RPBE//r²SCAN+rVV10 run on bare cobalt(0001), reaction WF6 → WF5* + F*, simulation cell cross-section 0.84 nm² (remark: not checked against measurements) finished: ΔE_r for forming the adsorbed products from the non-interacting reactants, with the surface annealed = 1.12 eV
r²SCAN+rVV10 run on bare Ru(0001), reaction Hf(NMe2)4 → Hf(NMe2)3* + NMe2* (Hf(NMe2)4 = tetrakis(dimethylamido)hafnium) at a full inhibitor layer of benzotriazole (bound by benzotriazole → C6H5N3*; 1.9 per nm²), 1.57 nm² cell (remark: not checked against measurements) finished: reaction energy from the separated reactants to the adsorbed products = -1.56 eV